Simulation summary

When Ag3VTe4 in P-43m is calculated with r2SCAN+rVV10, the mean on site force constant (Ag) is 83 N/m, the mean on site force constant (V) is 176 N/m and the mean on site force constant (Te) is 124 N/m.
We ran r2SCAN on HgIn2S4 in Fd-3m and found that its mean on site force constant (Hg) is 60 N/m, its mean on site force constant (In) is 119 N/m and its mean on site force constant (S) is 117 N/m.
We ran r2SCAN on monoclinic Cu2CdSnSe3S in Cm and found that its mean on site force constant (Cu) is 57 N/m, its mean on site force constant (Cd) is 84 N/m, its mean on site force constant (Sn) is 178 N/m, its mean on site force constant (Se) is 123 N/m and its mean on site force constant (S) is 133 N/m.
We ran r2SCAN+rVV10 on WSe2 in P-6m2 and found that its mean on site force constant (W) is 370 N/m and its mean on site force constant (Se) is 206 N/m.
We ran r2SCAN+U on BaMn(BO3)2 in R-3 and found that its mean on site force constant (Ba) is 95 N/m, its mean on site force constant (Mn) is 468 N/m, its mean on site force constant (B) is 584 N/m and its mean on site force constant (O) is 326 N/m.
We ran r2SCAN on vysotskite (palladium sulfide) and found that its mean on site force constant (Pd) is 184 N/m and its mean on site force constant (S) is 199 N/m.
We ran r2SCAN on tetragonal tricalcium aluminate in I4/mmm and found that its mean on site force constant (Ca) is 136 N/m, its mean on site force constant (Al) is 379 N/m and its mean on site force constant (O) is 211 N/m.
We ran r2SCAN+rVV10 on orthorhombic BaYCuSe3 in Cmcm and found that its mean on site force constant (Ba) is 65 N/m, its mean on site force constant (Y) is 123 N/m, its mean on site force constant (Cu) is 54 N/m and its mean on site force constant (Se) is 102 N/m.